Within PBE+D3(BJ), TaWS2Se2 (P-6m2) (-1.5% biaxial strain in the (0001) plane) is found to have a density of states within about 0.2 eV of the Fermi level of 0.435 states/eV per atom, an energy relative to the unstrained cell of 7.112 meV/atom and a mean in-plane stress, positive in tension of -3.934 GPa.
hexagonal ThAu2 (P6/mmm, No. 191) (pressurized to 1.5 GPa) was studied in GGA-PBEsol, where its density of states within about 0.2 eV of the Fermi level equals 0.597 states/eV per atom and its mean Fermi velocity equals 4.991 10⁵ m/s.
tetragonal K2ZrMoS6 (P4/mmm, No. 123) (pressurized to 6 GPa) was studied in LDA (remark: doubtful), where its density of states within about 0.2 eV of the Fermi level equals 0.431 states/eV per atom.
Within GGA-PBEsol, hcp aluminium (P63/mmc, No. 194) is found to have a density of states within about 0.2 eV of the Fermi level of 0.410 states/eV per atom, a mean Fermi velocity of 15.03 10⁵ m/s, a shear modulus (Hill average) of 22.89 GPa, a Young's modulus (Hill average) of 62.63 GPa, an elastic constant C11 of 121.7 GPa and an elastic constant C12 of 61.84 GPa. In the lab, Al (Fm-3m) shows a shear modulus of 24.5 GPa (commercial purity, 99.0% Al). In the lab, Al (face-centered cubic, Fm-3m) shows a Young's modulus of 71 GPa.